Calculated properties

second intermediate in the aqueous cleavage of the Si-O bond of Si(OH)2F-OH by HF, 3 further explicit waters, etchant at 1 mol/L, associative path; at this point: adduct by B3LYP-D4/C-PCM -> length of the Si–O bond to the leaving group 1.845 Å
gaseous SiOI, name: iodooxosilicon by ωB97X-D3(BJ) -> Si–O distance 1.518 Å, Si–I distance 2.440 Å, angle I-Si-O 125 degrees
the first transition state in the aqueous cleavage of the Si-O bond of Si((CH2)3NH2)(OH)2-OSiH3 (a cluster model of a low-k film or a silane's monolayer) by F⁻, 3 further explicit waters, etchant at 1 mol/L, associative path; at this point: Si-F forms by B3LYP-D4/C-PCM -> length of the Si–O bond to the leaving group 1.710 Å, imaginary frequency magnitude 116 cm⁻¹, forming Si–F bond distance 2.114 Å, angle of the bond being formed to the leaving-group bond 174 degrees
gas-phase reaction SiCl3(CH2CH2CH3) + SiF(OH)(OSiH3)2 → SiCl2(CH2CH2CH3)(OSiF(OSiH3)2) + HCl, second reactant: a molecular model of a silanol beside a fluoride; surface modeled: silica by ωB97X-D3(BJ) -> length of the new silicon–oxygen bond in the first reaction product 1.62 Å, Mayer bond order between the newly bonded Si and O atoms in the first product 1.20, Si Hirshfeld charge (reaction site, first product) 0.44 e, new H–Cl bond length in the second product 1.28 Å, Mayer bond order of the new H-Cl bond in the second product 0.99
second transition state in the aqueous cleavage of the Si-O bond of Si(CH3)(OH)2-OSi(OH)3 (a cluster model of a low-k organosilicate) by acid hydrolysis with H3O⁺, 3 further explicit waters, etchant at 1 mol/L, associative path; at this point: Si-O breaks and H transfer by B3LYP-D4/C-PCM -> length of the Si–O bond to the leaving group 2.201 Å, imaginary frequency magnitude 62 cm⁻¹
the first intermediate in the aqueous cleavage of the Si-O bond of SiF3-OSi(OSiH3)3 (a cluster model of SiO2) by OH⁻, 3 further explicit waters, etchant at 1 mol/L, associative path; at this point: adduct by B3LYP-D4/C-PCM -> length of the Si–O bond to the leaving group 1.660 Å
TS1 structure on the aqueous-phase pathway for Si–O scission of Si(OH)₂F-OSi(OH)₃ (a molecular model of SiO₂) by the H₂F₃⁻ anion, 3 further explicit waters, etchant at 1 mol/L, associative path; at this point: Si-F forms and 2 H transfers by B3LYP-D4/C-PCM -> length of the Si–O bond to the leaving group 1.627 Å, imaginary frequency magnitude 182 cm⁻¹, forming Si–F bond distance 2.246 Å, angle of the bond being formed to the leaving-group bond 85 degrees
product complex of the gas-phase reaction Si(CH3)3(OCH3) + Si(NH2)4 → Si(CH3)3(NHSi(NH2)3) + CH3OH, singlet; second reactant: a molecular model of an amino group; surface modeled: silicon nitride by ωB97X-D3(BJ) -> interatomic distance R(Si-O) for the bond cleaved during the reaction 4.48 Å, Mayer bond order (MBO) of the Si–O bond cleaved during the reaction 0.00, interatomic distance R(H-N) for the bond cleaved during the reaction 2.85 Å, Mayer bond order (MBO) of the H–N bond cleaved during the reaction 0.00, Si-N bond distance (bond that forms during the reaction) 1.74 Å, Mayer bond order of the new Si–N bond made by the reaction 1.06
third intermediate in the aqueous cleavage of the Si-O bond of Si(OSiH3)F2-OSiH3 (a cluster model of SiO2) by HF2⁻, 3 further explicit waters, etchant at 1 mol/L, associative path; at this point: adduct by B3LYP-D4/C-PCM -> length of the Si–O bond to the leaving group 1.925 Å
first intermediate in the aqueous cleavage of the Si-O bond of SiH-O at a corner of the cage Si4O6, whose other corners bear H (a cluster model of hydrogen silsesquioxane) by water, 3 further explicit waters, in pure water, associative path; at this point: adduct by B3LYP-D4/C-PCM -> length of the Si–O bond to the leaving group 1.706 Å
the fourth intermediate in the aqueous cleavage of the Si-O bond of Si(OH)F2-OSiH3 (a cluster model of SiO2) by H2F3⁻, 3 further explicit waters, etchant at 1 mol/L, associative path; at this point: adduct by B3LYP-D4/C-PCM -> length of the Si–O bond to the leaving group 1.856 Å
the first transition state in the aqueous cleavage of the Si-O bond of SiF3-OB(OH)2 (a cluster model of borosilicate glass) by OH⁻, 3 further explicit waters, etchant at 1 mol/L, associative path; at this point: Si-O forms and H transfer by B3LYP-D4/C-PCM -> length of the Si–O bond to the leaving group 1.583 Å, imaginary frequency magnitude 94 cm⁻¹, forming Si–O bond distance 2.572 Å, angle of the bond being formed to the leaving-group bond 83 degrees
first intermediate in the aqueous cleavage of the Si-O bond of Si(OH)F2-OSi(OH)3 (a cluster model of SiO2) by acid hydrolysis with H3O⁺, 3 further explicit waters, etchant at 1 mol/L, associative path; at this point: adduct by B3LYP-D4/C-PCM -> length of the Si–O bond to the leaving group 1.633 Å
product complex of the gas-phase ligand exchange Pt(acac)2 + SiH2Cl2 → Pt(acac)Cl + SiH2ClOC(CH3)(CHC(CH3)(O)), singlet; acac: acetylacetonate by ωB97X-D3(BJ) -> Si-O bond distance (bond that forms during the reaction) 1.71 Å, Mayer bond order of the new Si–O bond made by the reaction 1.59
first intermediate in the aqueous cleavage of the Si-O bond of Si(OSiH3)2(CH3)-OSiH3 (a cluster model of a low-k organosilicate) by HF with HCl, 3 further explicit waters, etchant at 1 mol/L, its parts already together, associative path; at this point: adduct by B3LYP-D4/C-PCM -> length of the Si–O bond to the leaving group 1.679 Å, Si–F bond distance (new bond) 1.699 Å, ∠(new bond, bond to LG) 93 degrees
the intermediate in the aqueous cleavage of the Si-O bond of Si(OH)3-OSn(OH)3 (a cluster model of a silicate of Sn) by water, 3 further explicit waters, in pure water, associative path; at this point: adduct by B3LYP-D4/C-PCM -> length of the Si–O bond to the leaving group 1.871 Å